Calculated properties

Pt5RuZn4 [P4/mmm]
functional: r2SCAN meta-GGA
formation energy from the elements: -0.4 eV per atom

Li3BiSe4 [I4/mmm]
functional: MS2
remark: doubtful: it includes the strain energy of another functional's geometry
formation energy from the elements: -0.7 eV per atom

Ni2Sn3 [P-3m1]
functional: RPA@r2SCAN
formation energy from the elements: -0.1 eV per atom

rhombohedral Hf2NiAl3 [R-3m]
functional: MACE-MPA-0 (machine-learned potential)
formation energy from the elements: -0.5 eV per atom

hexagonal Ti4Ni3 [P6/mmm]
functional: BEEF-vdW
formation energy from the elements: -0.3 eV per atom

trigonal SrScPt2Ga2 [P-3m1]
functional: DFT (PBEsol)
formation energy from the elements: -1.0 eV per atom

SbSO [I4/mmm]
functional: r2SCAN meta-GGA
formation energy from the elements: -0.8 eV per atom

trigonal Ga2Al4As3Bi3 [P3m1]
functional: DFT (PBEsol)
formation energy from the elements: -0.1 eV per atom

trigonal B4NP2As [P3m1]
functional: optPBE-vdW
formation energy from the elements: -0.1 eV per atom

monoclinic Al3B2As4Sb [Cm]
functional: BEEF-vdW
remark: doubtful: it includes the strain energy of another functional's geometry
formation energy from the elements: -0.1 eV per atom

orthorhombic Ta2AsP [Imm2], Imm2-type order, 33% pairs of dissimilar atoms
functional: DFT-LDA
remark: doubtful: it includes the strain energy of another functional's geometry
formation energy from the elements: -0.8 eV per atom

tetragonal AgHgPS4 [I-4]
functional: r2SCAN meta-GGA
formation energy from the elements: -0.3 eV per atom